Computed values

1. Si<sub>2</sub>N<sub>2</sub>O, lattice Si atom given an initial recoil energy, sinoite structure, c < b < a, PKA bonded to 3 N and 1 O, 200-atom cell, 0 K, recoil along [-1 -0.34 0.94], 36° from the nearest bond direction, impact parameter 0.9 Å to the N atom 3.8 Å ahead: r2SCAN molecular dynamics (remark: this method missed its lab check in oxides) displacement threshold T<sub>d</sub> for residual damage of any type 31.1 eV, TDE for Frenkel pair production (PKA or any other atom) 31.1 eV